According to r²SCAN on r²SCAN+rVV10 geometries, intact adsorbed PhSH on hydroxyl-covered (0001) face of alpha-Al2O3 bearing 15.3 bridged OH groups per square nanometre (at a coverage of 0.73/nm²) has a vacuum level with the adsorbate relative to that of the adsorbate-free surface of 0.29 eV.
At the PBEsol ΔSCF on r²SCAN+rVV10 geometries level, a Co atom (in C11H10Co2O5; bonded to 5 C and Co, and to W of the surface) of the adsorbed product of the step CCTBA → CO* + C11H10Co2O5* (CCTBA dissociates at its Co-C bond) on adsorbate-free W (110) facet (at a coverage of 0.88/nm²) (remark: not checked against measurements; the product may have lower forms; less sure for a transition metal in a compound) shows a core-level Co 2p3/2 binding-energy shift (relative to Co bonded to 5 C and Co in gaseous CCTBA, after adding the adsorbate-free surface's work function) of -2.58 eV.
At the LAK on r²SCAN geometries level, ZnTe (F-43m) with 6.25% of the Zn atoms replaced by Ga (1.1×10²¹ cm⁻³) (periodically repeated neutral impurity, at the pure host's r2SCAN+rVV10 lattice constants, SOC not included) (remark: not checked against measurements; its carriers are neither clearly free nor bound; the conduction band edge is ill-defined) shows a majority-spin energy shift due to doping of the lowest-lying state of the split conduction band bottom of -0.785 eV, a spectral weight of the lowest majority-spin level of the split conduction band minimum of 34 %, a dopant-induced energy shift of the second-lowest level arising from conduction-band-edge splitting in the majority-spin channel of 0.133 eV and a second-lowest split CB-edge level spectral weight, majority spin of 62 %.
At the DD-r²SCAN level, a Be–O defect pair (Be_In–O_P) in ZB InP (lowest-energy structure taken separately for each charge) shows an algebraically smallest eigenvalue of Pij, the elastic dipole tensor, in the +2 charge state with EF at the valence-band edge (positive if the crystal expands) of 4.1 eV, a middle of the three eigenvalues of the elastic dipole P, charge state q = +2, Fermi level pinned at the VBM, P > 0 for expansion of 5.9 eV and a largest elastic dipole eigenvalue at charge +2, Fermi energy at the valence-band maximum (positive if the lattice expands) of 10.5 eV.
According to r²SCAN+rVV10, atomic N on unsupported 1L MoSe2 (surface coverage 0.66 /nm²) (remark: at best metastable, as a reacted form is lower in r2SCAN+rVV10) has a total Bader charge summed over the adsorbate atoms, net of nuclear charge of -1.05 e, an adsorption-induced vacuum level shift of 0.00 eV and an unsigned net spin moment of the adsorbate by Hirshfeld population analysis of 0.54 μ_B.
According to DFT-HSE06, a F–H defect pair (F_O–H_i) in zircon-type ZrSiO4 (charge -1, spin 1/2, about C1 symmetry, nucleus: Zr with 7 O at 2.19 to 2.35 Å and 1 F at 2.30 Å, with the most spin) (remark: hardly checked against measurements for such a metal; much of the isotropic part may be the PAW potential's error; the isotropic part is numerically unsure by about 3 MHz; the orbital term is left out, and may be large; the isotropic part lacks core polarization) has an isotropic component of the ⁹¹Zr hyperfine tensor of 138 MHz.
According to DFT-r2SCAN, a Ga atom (with a share of the trapped electrons; neighbours O at 1.86, 1.97 and 1.97 Å; nearest metal Ga at 2.62 Å; 1.56 Å from the defect) at an O vacancy (charge 0; the missing O was bonded to 3 Ga; nearest metals Ga at 1.6 Å, Ga at 1.7 Å, Ga at 1.8 Å, Ga at 3.2 Å and Ga at 3.4 Å) in amorphous Ga2O3 (remark: such values missed their lab check; a learned potential made the glass) has a ⁷¹Ga QCC (C_Q) of -21.9 MHz and a quadrupolar asymmetry of 0.65.
At the harmonic transition-state theory on rev-vdW-DF2 level, the AlH(CH3)2Cl + NiCl → Al(CH3)2Cl + NiHCl reaction with all species adsorbed on Al-terminated NiAl(100) (remark: this method missed its lab check on barriers; further bonds break past the saddle) shows a log10 kb (s⁻¹ per site, unit coverages) at 300 °C of 4.7.
At the rev-vdW-DF2 level, TaCl5 adsorbed on a silicon-terminated TaSi2(10-12) slab precovered with 7.9 chlorine atoms per nm² (surface cell area 1.53 nm²) (remark: this method missed its lab check on clean surfaces; the surface itself rearranges; the layer rearranges into a lower form than its reference; may include a further rebuilding of the surface; the clean surface was searched harder than the layer; it binds differently on the clean surface) shows a change in adsorption energy relative to the clean surface (positive = weaker binding) of 1.39 eV.
According to DFT-r2SCAN, K diffusing by the vacancy mechanism in TiSi (space group Pnma) (on the Si site, paired with a V_Si, axes b < c < a) (remark: not checked against measurements; an upper bound; activation energies built on it missed their lab check) has a migration barrier Em (∥ [010]) of 2.38 eV, an upper limit of the migration energy within the (100) plane of 4.39 eV, an Em (3D), upper bound of 4.59 eV and a peak energy of the highest impurity–vacancy exchange step, measured from the most strongly bound impurity–vacancy pair of 2.26 eV.
According to r²SCAN with HSE06 band edges, substitutional Li on the Al site in InAl3As4 (space group P-43m) (ordered alloy, chemical potentials referenced to the elemental phases) (remark: not checked against measurements) has a formation energy for EF in the middle of the band gap of 1.04 eV and a favoured charge state with the Fermi energy at the middle of the band gap of -2 e.
According to HSE06 on r²SCAN geometries, a Ga atom (bonded to 4 O; 3.62 Å from the defect) at an O vacancy (charge +2; the missing O was bonded to 3 Ga; nearest metals Ga at 1.9 Å, Ga at 2.2 Å, Ga at 2.6 Å, In at 2.8 Å and Ga at 3.1 Å) in amorphous indium-gallium oxide (1:2 In:Ga) (remark: such values missed their lab check; a learned potential made the glass; includes a lasting rearrangement of the glass) has a ⁷¹Ga QCC (C_Q) of 12.8 MHz.
At the LAK with a full core hole on r²SCAN geometries level, an O atom (neighbours Ga at 1.88 Å (which has 4 O), Ga at 2.01 Å (5 O), In at 2.13 Å (5 O), In at 2.45 Å (5 O); 3.39 Å from the defect) at an O vacancy (charge 0; the missing O was bonded to 1 In, 1 Ga and 2 Zn; nearest metals In at 1.7 Å, Zn at 1.9 Å, Zn at 2.2 Å, Ga at 2.6 Å and In at 3.6 Å) in amorphous In-Ga-Zn oxide (In:Ga:Zn = 3:2:1) (1 eV broadening, energy scale calibrated to ZnO's measured peak) (remark: not checked against measurements; a learned potential made the glass; includes a lasting rearrangement of the glass) shows an O K-edge XAS peak cross-section (1st of 3 peaks) of 1.21 Mb, an O K-edge XAS peak cross-section (peak 2 of 3) of 0.92 Mb and an O K-edge absorption cross section at the 3rd of 3 peaks of 0.36 Mb.
At the harmonic transition-state theory on optB88-vdW//rev-vdW-DF2 level, the HfSi(210) surface reaction Si3H8* → SiH3SiH2SiH2* + H* (Si-terminated slab, cell edges b < c < a) (remark: the same calculation in rev-vdW-DF2 missed its lab check on barriers; an adsorbate has partly split) shows a log10 of the forward rate coefficient in s⁻¹ at 200 °C of 10.8, a log10 of the forward rate coefficient in s⁻¹ at 300 °C of 11.3, a log10 of the forward rate coefficient in s⁻¹ at 400 °C of 11.6 and a log10 kb (s⁻¹ per site, unit coverages) at 300 °C of 9.1.
At the DFT-HSE06 level, a F–Nb defect pair (F_O–Nb_Hf) in baddeleyite-type HfO2 (charge +1, spin 1/2, on the O site with 3 Hf at a mean 2.08 Å, about C1 symmetry, nucleus: Nb with 6 O at 1.99 to 2.21 Å and 1 F at 2.22 Å, part of the defect and with the most spin) shows a Voronoi spin population of the atom of 0.788 electrons, an integrated s spin density inside the atomic PAW sphere of 0.005 electrons, a local p-channel spin population (PAW-sphere projection) of 0.007 electrons and a Nd↑ − Nd↓ in the atom's PAW sphere of 0.772 electrons.
At the DFT-HSE06 level, wurtzite AlN alloyed with Sr and Ge at 25% and 25% of the cation sites, respectively (0 GPa, Al24Sr12Ge12N48 quasirandom supercell, single configuration) shows a √(C33^D/ρ) of 7.57 km/s.
According to rev-vdW-DF2, the band of the Ru-O stretch of O bonded to C and Ru (one mode per cell) at the reacting site after the step CoCp(CO)2 → Co(C5H5)(CO)* + CO* on bare (0001)-oriented Ru (cell area 1.0 nm²) (remark: such values missed their lab check in r2SCAN+rVV10; the product may have lower forms) has a harmonic vibrational wavenumber ν̃ of 308 cm^-1.
According to G0W0@ωB97X-D3(BJ)//ωB97X-D3(BJ), gaseous Pd(acac) (name: (acetylacetonato)palladium) (remark: not checked against measurements) has an ionization energy of occupied level 25, counted from the highest, degenerate levels grouped of 23.7 eV, an ionization energy of occupied level 26, counted from the highest, degenerate levels grouped of 24.4 eV and an ionization energy of occupied level 27, counted from the highest, degenerate levels grouped of 31.2 eV.
According to r²SCAN+rVV10, rs-ZnO with 8.33% La and 4.17% charge-compensating vacancies on the cation sites (0 GPa, Zn42La4O48 quasirandom supercell, single configuration) (remark: the same calculation in HSE06 missed its lab check) has a theoretical VBM–CBM gap (counting any defect levels) of 1.90 eV.
At the HSE06-D3(BJ)//r²SCAN+rVV10 level, a neutral O atom on P's site in InP (001) (clean, 2x4 mixed-dimer reconstruction) (2.77 nm² surface cell) (remark: r2SCAN+rVV10 missed its lab check) shows a segregation energy from the seventh atomic layer to the third atomic layer (negative if favourable) of -0.77 eV and an E_seg (layer 7 → layer 5), negative if favorable of -0.24 eV.
At the PBE0-D3(BJ) on r²SCAN+rVV10 geometries level, one Ne atom in amorphous TiSi2O6 (remark: not checked against measurements; a learned potential made the glass; in some cells counted from a lower form of the glass) shows a migration barrier from the lowest-energy site to the highest saddle point on the most favorable path through the glass, median across 5 simulation cells of 0.58 eV.
At the r²SCAN+rVV10 level, SiH2(NHtBu)2 adsorbed on bare bixbyite In2O3(111) (coverage 0.56 per nm², reacted: split into SiC8H21N2 (on In and O) and H (on O), 1 Si-H and 1 N-H bonds opened and 1 N-H bond formed) (remark: not checked against measurements; electrons probably enter the slab's conduction band, so it's sensitive to the cell and method; other products may be lower) shows a reactive adsorption energy from the gas (negative if exothermic) of -4.15 eV.
At the HISS level, substitutional Ir on the Zn site in wurtzite ZnO (space group P6_3mc) (total magnetic moment 2 μB for q = +1 and 3 μB for q = 0) (remark: a lower electronic state was found; one vibration describes it poorly; such barriers missed their lab check, and real ones can be far lower) shows a ΔEb for electron capture, q = +1 (classical, from potential energy curves along the configuration coordinate) of 0.53 eV.
At the DFT-r2SCAN level, a Ga atom (with a share of the trapped electrons; neighbours O at 1.91, 1.92 and 1.98 Å; nearest metal Ga at 2.60 Å; 1.38 Å from the defect) at an O vacancy (charge 0; the missing O was bonded to 3 Ga; nearest metals Ga at 1.4 Å, Ga at 1.6 Å, Ga at 2.0 Å, Ga at 2.8 Å and Zn at 3.1 Å) in amorphous gallium-zinc oxide (5:1 Ga:Zn) (remark: not checked against measurements; a learned potential made the glass; with the core hole its sign may differ) shows a Ga 1s binding energy shift in the initial-state approximation, relative to the Ga mean in the pristine film of -0.06 eV and a ΔEB(Ga 1s, initial state) with respect to the same site in the defect-free cell of -0.03 eV.